Simulation summary

- corundum (Al2O3), Zn_Al–Zn_Al, charge -1, spin 1/2, about C1 symmetry, nucleus: O with 3 Al at 1.82 to 1.92 Å and 1 Zn at 1.95 Å, 2.65 Å from the atom with the most spin: r²SCAN on HSE06 geometries (remark: HSE06, which gave the structure, may spread the hole too far; in a test radical the isotropic part was over 25% off the all-electron value) Fermi contact hyperfine coupling a_iso of ¹⁷O -4.14 MHz, electron–nuclear dipolar coupling constant T for ¹⁷O (A∥ = A_iso + 2T) -4.41 MHz
- monoclinic HfO2 (P21/c), Sr on Hf's site next to Ta on Hf's site, charge -2, spin 1/2, about C1 symmetry, nucleus: O with 3 Hf at 2.06 to 2.33 Å and 1 Ta at 2.29 Å, 2.29 Å from the atom with the most spin: r²SCAN on HSE06 geometries (remark: in a test radical the isotropic part was over 25% off the all-electron value) Fermi contact hyperfine coupling a_iso of ¹⁷O -3.52 MHz, electron–nuclear dipolar coupling constant T for ¹⁷O (A∥ = A_iso + 2T) -3.37 MHz